DFT results

Crystal	Space group	Functional	net magnetization [μB per atom]
LaFe2P2	I4/mmm	r²SCAN	0.00